Calculated properties

DFT-r2SCAN run on trigonal Al6Cu3Fe (space group P3m1) finished: net spin moment = 0.0 μ_B/atom
DFT-r2SCAN run on hexagonal Ir2Co (space group P-62m) finished: net spin moment = 0.0 μ_B/atom
r²SCAN+U run on orthorhombic Ti2TlF7 (space group Cmmm) finished: net spin moment = 0.0 μ_B/atom
DFT-r2SCAN run on Mn24Al5 (space group I-43m) finished: net spin moment = 0.0 μ_B/atom
DFT-r2SCAN run on rhombohedral Np3GaNa3S8 (space group R-3m) finished: net spin moment = 0.7 μ_B/atom
DFT-r2SCAN run on tetragonal La2SrBa (space group P4mm) finished: net spin moment = 0.0 μ_B/atom
DFT-r2SCAN run on PbSc3(BO3)4 (space group R32) finished: net spin moment = 0.0 μ_B/atom
r²SCAN+rVV10 run on monoclinic C10H10Cl2CuN2 (space group P21/c) finished: net spin moment = 0.0 μ_B/atom
DFT-r2SCAN run on cubic Hg3KCs4F12 (space group Im-3m) finished: net spin moment = 0.1 μ_B/atom
DFT-r2SCAN run on TiIr3Ga2 (space group Cmmm) finished: net spin moment = 0.2 μ_B/atom
DFT-r2SCAN run on tetragonal RuNa2F6 (space group P42/mnm) finished: net spin moment = 0.0 μ_B/atom
DFT-r2SCAN run on monoclinic IrLaSr2O6 (space group C2/m) finished: net spin moment = 0.0 μ_B/atom